Compound & Symmetry & Method & Result \\
\hline
PrRh2B2C & I4/mmm & DFT (r2SCAN) & Pr 5d PDOS at EF (states/eV/Pr atom) 0.28; Rh 4d PDOS at EF (states/eV/Rh atom) 0.42; B 2p PDOS at EF (states/eV/B atom) 0.17; C 2p PDOS at EF (states/eV/C atom) 0.30 \\
Ni-Sn compound NiSn & Pbam & DFT (r2SCAN) & Ni 3d PDOS at EF (states/eV/Ni atom) 0.36; Sn 5s PDOS at EF (states/eV/Sn atom) 0.050; Sn 5p PDOS at EF (states/eV/Sn atom) 0.22 \\
Gd5Sb3 (gadolinium antimonide) & P63/mcm & r2SCAN+rVV10 & Gd 5d PDOS at EF (states/eV/Gd atom) 0.62; Gd 4f PDOS at EF (states/eV/Gd atom) 0.023; Sb 5s PDOS at EF (states/eV/Sb atom) 0.008; Sb 5p PDOS at EF (states/eV/Sb atom) 0.053 \\
Y-Ru compound Y2Ru3 & Cmce & DFT (r2SCAN) & Y 4d PDOS at EF (states/eV/Y atom) 0.25; Ru 4d PDOS at EF (states/eV/Ru atom) 0.70 \\
DyFe2Si2 (dysprosium iron silicide) & I4/mmm & DFT (r2SCAN) & Dy 5d PDOS at EF (states/eV/Dy atom) 0.32; Fe 3d PDOS at EF (states/eV/Fe atom) 0.31; Si 3p PDOS at EF (states/eV/Si atom) 0.14 \\
TiTaCo & Fddd & DFT (r2SCAN) & Ti 3d PDOS at EF (states/eV/Ti atom) 1.10; Ta 5d PDOS at EF (states/eV/Ta atom) 0.79; Co 3d PDOS at EF (states/eV/Co atom) 0.57 \\
Cu-Ag-Zn compound Cu2AgZn6 & C2/m & DFT (r2SCAN) & Cu 3d PDOS at EF (states/eV/Cu atom) 0.045; Ag 4d PDOS at EF (states/eV/Ag atom) 0.029; Zn 3d PDOS at EF (states/eV/Zn atom) 0.004 \\
YMg6Ni6 & Immm & DFT (r2SCAN) & Y 4d PDOS at EF (states/eV/Y atom) 0.78; Ni 3d PDOS at EF (states/eV/Ni atom) 0.49 \\